formula  space group  system  observed  theory  remark  enthalpy of formation [eV/atom]
WTe0.727S1.273  R3m  randomly substituted solid solution  -  r2SCAN+rVV10  -  -0.58
Ti0.119Sn0.881O2  P4_2/mnm  randomly substituted solid solution  -  r2SCAN  -  -2.03
SnS0.119O1.881  P4_2/mnm  randomly substituted solid solution  -  r2SCAN  -  -1.71
TiRhPt2  P4/mmm  -  -  r2SCAN  -  -0.90
Au2 F8 Ni1  P2_1/c  -  -  r2SCAN+U  -  -1.51
Ni3Si0.25Fe0.75  Pm-3m  randomly substituted solid solution  -  r2SCAN  -  -0.19
Ru0.267Pb0.733Te  Fm-3m  randomly substituted solid solution  -  r2SCAN+rVV10  The cell didn't keep the structure that is given, since its atoms moved up to 1.6 Å from their sites and it was strained by 4%, so its values are those of a distorted form  -0.19
AlAs0.508P0.492  F-43m  randomly substituted solid solution  -  r2SCAN  -  -0.68
2H-tungsten(IV) sulfide  -  -  formation enthalpy = -259.41 kJ/mol (298 K)  r2SCAN+rVV10  -  -0.92
AgInTe0.5S1.5  I-42d  random alloy  -  r2SCAN+rVV10  -  -0.48
MnPd0.5Ni0.5  P4/mmm  random alloy  -  r2SCAN  -  -0.37
Sb0.036B0.964N  P6_3/mmc  randomly substituted solid solution  -  r2SCAN+rVV10  The cell didn't keep the structure that is given, since its atoms moved up to 1.2 Å from their sites, so its values are those of a distorted form  -1.30
Ag1 Bi6 S9  C2/m  -  -  r2SCAN+rVV10  -  -0.38
Hf1 Se5  Cmcm  -  -  r2SCAN+rVV10  -  -0.75
Ba3 Cr1 O5  I4/mcm  -  -  r2SCAN+U  -  -2.80
Ni3Ge0.5Sn0.5  Pm-3m  random alloy  -  r2SCAN  -  -0.17
Mg0.5Mn0.5Se  P63mc  random alloy  -  r2SCAN+rVV10  -  -1.17
T′-phase lanthanum copper oxide  -  -  -  r2SCAN  -  -2.87
Ga1 Se3 Sn1  Cmc2_1  -  -  r2SCAN+rVV10  -  -0.51
SiSe1.5S0.5  Ibam  randomly substituted solid solution  -  r2SCAN+rVV10  -  -0.55
Al4 O11 Y4  P1  -  -  r2SCAN  -  -3.46
Hf6C4As  Cmcm  -  -  r2SCAN  -  -1.07
As2Te0.333Se2.667  C2/m  random alloy  -  r2SCAN+rVV10  -  -0.11
rutile magnesium difluoride  -  -  formation enthalpy = -1124.2 kJ/mol (298 K)  r2SCAN  -  -3.83
Cu3Fe4V6O24  P1  -  -  r2SCAN+U  -  -1.93
Zn0.25Co0.75Pt  P4/mmm  randomly substituted solid solution  -  r2SCAN  -  -0.24
LuNi0.125V0.875O3  Pnma  randomly substituted solid solution  -  r2SCAN+U  -  -3.18
Cu1 Mg4 O5  I4/mmm  -  -  r2SCAN  -  -2.49
Ca0.509Pb0.491S  Fm-3m  randomly substituted solid solution  -  r2SCAN+rVV10  -  -1.58
NbSe2I2  C2/m  -  -  r2SCAN+rVV10  -  -0.68
La0.208In1.792O3  Ia-3  randomly substituted solid solution  -  r2SCAN  -  -2.01
PdS0.75Se0.25  P4_2/m  randomly substituted solid solution  -  r2SCAN  -  -0.44